Calculated properties

## Cd(OH)F [P-3m1]
HSE06+D3 results
formation energy per atom: -1.50 eV atom⁻¹

## Sr2AgTcO6 [No. 14]
r2SCAN meta-GGA results
formation energy per atom: -2.03 eV atom⁻¹

## Tl2Bi4PtO8 [P-1]
HSE06+D3 results
formation energy per atom: -0.89 eV atom⁻¹

## AgMg2InS4 [No. 8]
r2SCAN meta-GGA results
formation energy per atom: -1.09 eV atom⁻¹